At the HSE06 (partly with r2SCAN force constants) + T-matrix and Boltzmann transport level, tin on the silicon site in 3C-carborundum (No. 216) (neutral, 1e20 defects/cm³) (remark: the same calculation in r2SCAN missed its lab check; from a small supercell, whose images affect the defect strongly) shows a mean phonon-defect scattering rate τ⁻¹ at 2 THz from the force-constant perturbation V_K alone of 0.013 ns⁻¹, a mean phonon-defect scattering rate τ⁻¹ at 3 THz from the force-constant perturbation V_K alone of 0.086 ns⁻¹, a mean phonon-defect scattering rate τ⁻¹ at 4 THz from the force-constant perturbation V_K alone of 0.42 ns⁻¹, a mean phonon-defect scattering rate τ⁻¹ at 6 THz from the force-constant perturbation V_K alone of 5.6 ns⁻¹, a mean phonon-defect scattering rate τ⁻¹ at 8 THz from the force-constant perturbation V_K alone of 46 ns⁻¹ and a mean phonon-defect scattering rate τ⁻¹ at 12 THz from the force-constant perturbation V_K alone of 21 ns⁻¹.
According to PBEsol (partly with r2SCAN force constants) + T-matrix and Boltzmann transport, iron on the tin site in tetragonal rutile tin(IV) oxide (charge +1, 3 unpaired electrons, no free-carrier scattering, 1e20 defects/cm³) (remark: the same calculation in r2SCAN missed its lab check on dopants that give free carriers; the defect's scattering is probably a little low; leaves out scattering by the defect's spin or reorientation; the change in the bonds probably reaches beyond the atoms calculated; sensitive to a small gap between the defect's levels) has a mean phonon-defect scattering rate τ⁻¹ at 1.5 THz from the force-constant perturbation V_K alone of 0.46 ns⁻¹, a mean phonon-defect scattering rate τ⁻¹ at 2 THz from the force-constant perturbation V_K alone of 2.0 ns⁻¹, a mean phonon-defect scattering rate τ⁻¹ at 3 THz from the force-constant perturbation V_K alone of 47 ns⁻¹, a mean phonon-defect scattering rate τ⁻¹ at 4 THz from the force-constant perturbation V_K alone of 42 ns⁻¹, a mean phonon-defect scattering rate τ⁻¹ at 6 THz from the force-constant perturbation V_K alone of 63 ns⁻¹ and a mean phonon-defect scattering rate τ⁻¹ at 8 THz from the force-constant perturbation V_K alone of 110 ns⁻¹.
According to r2SCAN + T-matrix and Boltzmann transport, antimony on the gallium site in GaAs (gallium monoarsenide) (neutral, 1e20 defects/cm³) (remark: this method missed its lab check; rough, as its electronic state depends on the k-points) has a mean phonon-defect scattering rate τ⁻¹ at 0.5 THz from the force-constant perturbation V_K alone of 1.4 ns⁻¹, a mean phonon-defect scattering rate τ⁻¹ at 1 THz from the force-constant perturbation V_K alone of 220 ns⁻¹, a mean phonon-defect scattering rate τ⁻¹ at 1.5 THz from the force-constant perturbation V_K alone of 170 ns⁻¹, a mean phonon-defect scattering rate τ⁻¹ at 2 THz from the force-constant perturbation V_K alone of 96 ns⁻¹, a mean phonon-defect scattering rate τ⁻¹ at 3 THz from the force-constant perturbation V_K alone of 53 ns⁻¹ and a mean phonon-defect scattering rate τ⁻¹ at 4 THz from the force-constant perturbation V_K alone of 8.4 ns⁻¹.
According to r2SCAN + T-matrix and Boltzmann transport, Zn on Ga's site in wurtzite GaN (P63mc) (charge -1, no free-carrier scattering, 1e20 defects/cm³) (remark: this method missed its lab check on dopants that give free carriers; the defect's scattering is probably a little low) has a mean phonon-defect scattering rate τ⁻¹ at 1 THz from the force-constant perturbation V_K alone of 0.012 ns⁻¹, a mean phonon-defect scattering rate τ⁻¹ at 1.5 THz from the force-constant perturbation V_K alone of 0.063 ns⁻¹, a mean phonon-defect scattering rate τ⁻¹ at 2 THz from the force-constant perturbation V_K alone of 0.21 ns⁻¹, a mean phonon-defect scattering rate τ⁻¹ at 3 THz from the force-constant perturbation V_K alone of 1.5 ns⁻¹, a mean phonon-defect scattering rate τ⁻¹ at 4 THz from the force-constant perturbation V_K alone of 17 ns⁻¹ and a mean phonon-defect scattering rate τ⁻¹ at 6 THz from the force-constant perturbation V_K alone of 28 ns⁻¹.
At the r2SCAN + T-matrix and Boltzmann transport level, erbium on the magnesium site in MgO (magnesium monoxide) (charge +1, no free-carrier scattering, 1e20 defects/cm³) (remark: this method missed its lab check on dopants that give free carriers; the defect's scattering is probably a little low) shows a mean phonon-defect scattering rate τ⁻¹ at 2 THz from the force-constant perturbation V_K alone of 0.11 ns⁻¹, a mean phonon-defect scattering rate τ⁻¹ at 3 THz from the force-constant perturbation V_K alone of 0.60 ns⁻¹, a mean phonon-defect scattering rate τ⁻¹ at 4 THz from the force-constant perturbation V_K alone of 2.3 ns⁻¹, a mean phonon-defect scattering rate τ⁻¹ at 6 THz from the force-constant perturbation V_K alone of 13 ns⁻¹, a mean phonon-defect scattering rate τ⁻¹ at 8 THz from the force-constant perturbation V_K alone of 65 ns⁻¹ and a mean phonon-defect scattering rate τ⁻¹ at 12 THz from the force-constant perturbation V_K alone of 170 ns⁻¹.
According to PBEsol (partly with r2SCAN force constants) + T-matrix and Boltzmann transport, cobalt on the boron site in zinc-blende boron monophosphide (charge +1, 1 unpaired electron, no free-carrier scattering, 1e20 defects/cm³) (remark: the same calculation in r2SCAN missed its lab check on dopants that give free carriers; leaves out scattering by the defect's spin or reorientation; rough, as its spin state depends on the k-points) has a mean phonon-defect scattering rate τ⁻¹ at 1.5 THz from the force-constant perturbation V_K alone of 2.2 ns⁻¹, a mean phonon-defect scattering rate τ⁻¹ at 2 THz from the force-constant perturbation V_K alone of 9.9 ns⁻¹, a mean phonon-defect scattering rate τ⁻¹ at 3 THz from the force-constant perturbation V_K alone of 220 ns⁻¹, a mean phonon-defect scattering rate τ⁻¹ at 4 THz from the force-constant perturbation V_K alone of 380 ns⁻¹, a mean phonon-defect scattering rate τ⁻¹ at 6 THz from the force-constant perturbation V_K alone of 140 ns⁻¹ and a mean phonon-defect scattering rate τ⁻¹ at 8 THz from the force-constant perturbation V_K alone of 130 ns⁻¹.
According to r2SCAN + T-matrix and Boltzmann transport, Ti on Al's site in zinc-blende AlAs (F-43m) (charge +1, no free-carrier scattering, 1e20 defects/cm³) (remark: this method missed its lab check on dopants that give free carriers; the defect's scattering is probably a little low) has a mean phonon-defect scattering rate τ⁻¹ at 0.5 THz from the force-constant perturbation V_K alone of 0.025 ns⁻¹, a mean phonon-defect scattering rate τ⁻¹ at 1 THz from the force-constant perturbation V_K alone of 0.45 ns⁻¹, a mean phonon-defect scattering rate τ⁻¹ at 1.5 THz from the force-constant perturbation V_K alone of 2.7 ns⁻¹, a mean phonon-defect scattering rate τ⁻¹ at 2 THz from the force-constant perturbation V_K alone of 10 ns⁻¹, a mean phonon-defect scattering rate τ⁻¹ at 3 THz from the force-constant perturbation V_K alone of 45 ns⁻¹ and a mean phonon-defect scattering rate τ⁻¹ at 4 THz from the force-constant perturbation V_K alone of 44 ns⁻¹.
At the PBEsol (partly with r2SCAN force constants) + T-matrix and Boltzmann transport level, scandium on the gallium site in monoclinic gallium sesquioxide (octahedral Ga site, neutral, 1e20 defects/cm³) (remark: the same calculation in r2SCAN missed its lab check) shows a mean phonon-defect scattering rate τ⁻¹ at 1.5 THz from the force-constant perturbation V_K alone of 0.32 ns⁻¹, a mean phonon-defect scattering rate τ⁻¹ at 2 THz from the force-constant perturbation V_K alone of 1.3 ns⁻¹, a mean phonon-defect scattering rate τ⁻¹ at 3 THz from the force-constant perturbation V_K alone of 14 ns⁻¹, a mean phonon-defect scattering rate τ⁻¹ at 4 THz from the force-constant perturbation V_K alone of 20 ns⁻¹ and a mean phonon-defect scattering rate τ⁻¹ at 6 THz from the force-constant perturbation V_K alone of 12 ns⁻¹.
According to r2SCAN + T-matrix and Boltzmann transport, an interstitial nickel atom in AlSb (aluminium antimonide) (neutral, 1e20 defects/cm³) (remark: this method missed its lab check) has a mean phonon-defect scattering rate τ⁻¹ at 0.5 THz from the force-constant perturbation V_K alone of 0.016 ns⁻¹, a mean phonon-defect scattering rate τ⁻¹ at 1 THz from the force-constant perturbation V_K alone of 0.42 ns⁻¹, a mean phonon-defect scattering rate τ⁻¹ at 1.5 THz from the force-constant perturbation V_K alone of 12 ns⁻¹, a mean phonon-defect scattering rate τ⁻¹ at 2 THz from the force-constant perturbation V_K alone of 44 ns⁻¹ and a mean phonon-defect scattering rate τ⁻¹ at 3 THz from the force-constant perturbation V_K alone of 31 ns⁻¹.
At the HSE06 (partly with r2SCAN force constants) + T-matrix and Boltzmann transport level, C on In's site in bixbyite In2O3 (Ia-3) (C2-symmetric In site, charge +1, C relaxed off the site, like an interstitial beside a vacancy, no free-carrier scattering, 1e20 defects/cm³) (remark: the same calculation in r2SCAN missed its lab check on dopants that give free carriers; the defect's scattering is probably a little low; rough, as an atom is too loosely held to be harmonic) shows a mean phonon-defect scattering rate τ⁻¹ at 0.5 THz from the force-constant perturbation V_K alone of 0.24 ns⁻¹, a mean phonon-defect scattering rate τ⁻¹ at 1 THz from the force-constant perturbation V_K alone of 4.6 ns⁻¹, a mean phonon-defect scattering rate τ⁻¹ at 1.5 THz from the force-constant perturbation V_K alone of 80 ns⁻¹, a mean phonon-defect scattering rate τ⁻¹ at 2 THz from the force-constant perturbation V_K alone of 70 ns⁻¹, a mean phonon-defect scattering rate τ⁻¹ at 3 THz from the force-constant perturbation V_K alone of 160 ns⁻¹ and a mean phonon-defect scattering rate τ⁻¹ at 4 THz from the force-constant perturbation V_K alone of 140 ns⁻¹.
At the PBEsol (partly with r2SCAN force constants) + T-matrix and Boltzmann transport level, nickel on the aluminum site in AlN (aluminium nitride) (neutral, 3 unpaired electrons, 1e20 defects/cm³) (remark: the same calculation in r2SCAN missed its lab check; leaves out scattering by the defect's spin or reorientation) shows a mean phonon-defect scattering rate τ⁻¹ at 2 THz from the force-constant perturbation V_K alone of 0.096 ns⁻¹, a mean phonon-defect scattering rate τ⁻¹ at 3 THz from the force-constant perturbation V_K alone of 0.48 ns⁻¹, a mean phonon-defect scattering rate τ⁻¹ at 4 THz from the force-constant perturbation V_K alone of 1.6 ns⁻¹, a mean phonon-defect scattering rate τ⁻¹ at 6 THz from the force-constant perturbation V_K alone of 18 ns⁻¹, a mean phonon-defect scattering rate τ⁻¹ at 8 THz from the force-constant perturbation V_K alone of 52 ns⁻¹ and a mean phonon-defect scattering rate τ⁻¹ at 12 THz from the force-constant perturbation V_K alone of 45 ns⁻¹.
At the r2SCAN + T-matrix and Boltzmann transport level, phosphorus on the germanium site in zinc-blende Ge0.5Si0.5 (No. 216) (ordered model, charge +1, no free-carrier scattering, 1e20 defects/cm³) (remark: this method missed its lab check on dopants that give free carriers; the real, disordered material conducts heat much less well) shows a mean phonon-defect scattering rate τ⁻¹ at 0.5 THz from the force-constant perturbation V_K alone of 0.00032 ns⁻¹, a mean phonon-defect scattering rate τ⁻¹ at 1 THz from the force-constant perturbation V_K alone of 0.0049 ns⁻¹, a mean phonon-defect scattering rate τ⁻¹ at 1.5 THz from the force-constant perturbation V_K alone of 0.027 ns⁻¹, a mean phonon-defect scattering rate τ⁻¹ at 2 THz from the force-constant perturbation V_K alone of 0.13 ns⁻¹, a mean phonon-defect scattering rate τ⁻¹ at 3 THz from the force-constant perturbation V_K alone of 5.5 ns⁻¹ and a mean phonon-defect scattering rate τ⁻¹ at 4 THz from the force-constant perturbation V_K alone of 10 ns⁻¹.